Mn2GeSe4 (space group I-42m), (101) face, thickness t = 15.2 Å
functional: HSE
remark: not the ground state
magnetic moment: 1.43 μB per atom

Ba5Pt2In (space group Fmmm), Zn substituting for In, 1 in 4
functional: HSE
substitution energy: 0.94 eV

Zr3GeO8 (space group I-42m), titanium dopant on a zirconium site (4-fold site), 1 out of 6
functional: DD-RSH-CAM
theoretical widest gap near the Fermi level: 6.087 eV
theoretical gap between filled and empty levels: 6.087 eV

Pd10Mn (space group C2/m), (001) face, thickness t = 17.7 Å
functional: r²SCAN
theoretical band gap: 0.00 eV

Pt2Ti2Se7Te (space group Pm), molybdenum dopant on a platinum site (next to 5 Se and 1 Te), 1 out of 4
functional: v2-sregTM
density of states within about 0.4 eV of the Fermi level: 0.456 states/eV per atom

AlCuTeS (space group P-4)
functional: r²SCAN
density: 4.596 g/cm³
mean distance to the nearest neighbour: 2.406 Å
lattice constant a: 5.703 Å
lattice constant c: 11.12 Å
mean distance from Te to its 4 nearest neighbours: 2.575 Å

Al2InScN4 (space group P3m1), neutral vacant aluminum site (site 1 of 4), supercell of 48 atoms
functional: MN15
net spin moment of the cell: 3 μB
largest spin moment on one atom: 0.568 μB

ordered Sn0.5Ge0.25Si0.25 (space group P63mc), bismuth dopant on a tin site (next to 1 Ge and 3 Sn), 1 out of 16
functional: r²SCAN
lattice constant a: 4.268 Å
lattice constant c: 14.31 Å
mean distance from the doped site to its 4 nearest neighbours: 2.834 Å
change in volume per atom: 0.855 %

ZrSe (space group P63/mmc)
functional: BEEF-vdW
volume: 20.2 Å³ per atom

antiferrodistortive TiSrO3, vanadium dopant on a strontium site, 1 out of 8
functional: r2SCAN+rVV10
substitution energy: 5.30 eV

ZrHf4Se6Te4 (space group P3m1), neutral vacant tellurium site (site 3 of 4), supercell of 45 atoms
functional: r2SCAN+D3(BJ)
density of states within about 0.4 eV of the Fermi level: 0.272 states/eV per atom

NbLa2O5 (space group I4/m)
functional: r2SCAN+D3(BJ)
theoretical widest gap near the Fermi level: 2.024 eV
theoretical gap between filled and empty levels: 2.024 eV

Sn2ZrS6 (space group P-31m)
functional: rVV10
remark: doubtful: the gap is so narrow that the bands may be inverted
hole mass (harmonic mean over directions): 0.461 m_e

NbZr2CN2 (space group I4/mmm), neutral nitrogen-on-carbon antisite defect, 30-atom cell, chemical potentials of the pure elements
functional: HSE
remark: doubtful: it includes the strain energy of another functional's geometry
formation energy: -1.02 eV

Zn2Ta3N (space group P4132), hafnium dopant on a tantalum site, 1 out of 12
functional: PET-OMAD-S (machine-learned potential)
substitution energy: -0.33 eV

Al3RhIr2 (space group P4/mmm), neutral vacant iridium site, supercell of 24 atoms
functional: r²SCAN
density of states within about 0.4 eV of the Fermi level: 0.257 states/eV per atom

AuAsO4 (space group I-4), (100) face, thickness t = 6.0 Å
functional: TASK
electron affinity: 5.77 eV

ordered CsCl0.75Br0.25 (space group I4/mmm), (100) face, thickness t = 7.0 Å
functional: r²SCAN
surface energy: 0.10 J/m²

Zn2HgSSe2 (space group P3m1), gallium dopant on a mercury site, 1 out of 4
functional: GGA-PBEsol
substitution energy: -0.27 eV

NiEu2BaO5 (space group Immm), lanthanum dopant on a barium site, 1 out of 4
functional: GGA-PBEsol
lattice constant a: 3.726 Å
lattice constant b: 5.780 Å
lattice constant c: 11.35 Å
mean distance from the doped site to its 10 nearest neighbours: 2.770 Å
change in volume per atom: -0.291 %

CuSr2 (space group I4/mcm)
functional: GGA-PBEsol
formation energy: 0.06 eV per atom

NiCoBaP2, film, in (100) orientation,, film thickness ~8 Å
functional: r²SCAN
remark: doubtful
density of states within about 0.2 eV of the Fermi level: 0.564 states/eV per atom

W2Nb2TaSi10 (space group Fmmm)
functional: PET-OMat-S (machine-learned potential)
lowest optical phonon at the zone centre (negative if imaginary): 77.84 cm⁻¹

Al4NiCo2 (space group R3m)
functional: SevenNet-l3i5 (machine-learned potential)
bulk modulus: 145 GPa